{"compound": "inverse Heusler Mn2CoGa", "space_group": "F-43m", "method": "N12", "remark": "doubtful: it includes the strain energy of another functional's geometry", "E_f [eV/atom]": -0.26}
{"compound": "Pt4S4Se3Te", "space_group": "Pm", "system": "Sb substituting for S (site 3 of 4), 1 in 8", "method": "r2SCAN+D3(BJ)-ATM", "density of electronic states g(E) within roughly 0.4 eV on either side of the Fermi level [states/eV per atom]": 0.209}
{"compound": "Ti2Cu3Al(10-10)", "space_group": "P63/mmc, hexagonal", "system": "4.3 Å film", "method": "r2SCAN", "total magnetic moment per atom [μB/atom]": 0.62}
{"compound": "CaCuF5", "space_group": "C2/c, monoclinic", "method": "PBEsol+D3", "remark": "not the ground state; doubtful: it includes the strain energy of another functional's geometry", "E_f [eV/atom]": -2.40}